DFT results

At the HSE03 level, the (110) surface of Ti2WRh [P4/mmm] (6.6 Å film) shows a work function of 4.53 eV.